β-Ga2Se3 (Cc), light: 405, lifetime: 1, gap: G0W0, bands: semilocal by G0W0@r²SCAN, with r²SCAN's spin-orbit correction => calculated cell absorber Eg 2.39 eV [lab value: band gap 1.98 eV (β, 300 K, indirect, optical absorption)]
hexagonal GaInO3 by HSE06, with r²SCAN's spin-orbit correction => calculated cell absorber Eg 3.34 eV [lab value: GaInO3 (β-Ga2O3 type, C2/m): band gap 3.3 eV (approximate)]